compound  system  theory  remark  local p-channel spin population (PAW-sphere projection) [electrons]
ferroelectric orthorhombic HfO2  substitutional In impurity at the Hf site (In(Hf)), charge +1, spin 1, about C1 symmetry, nucleus: O with 3 Hf at 2.06 to 2.15 Å, 2.73 Å from the atom with the most spin  hybrid DFT (HSE06)  a lower, rearranged state exists; the electron may be partly the host's own  0.039
corundum (Al2O3)  Hf–Zn defect pair (Hf(Al)–Zn(Al)), charge -1, spin 1/2, about C1 symmetry, nucleus: O with 2 Al at 1.78 to 1.88 Å, 1 Zn at 1.96 Å and 1 Hf at 2.13 Å, 2.13 Å from the atom with the most spin  hybrid DFT (HSE06)  -  0.009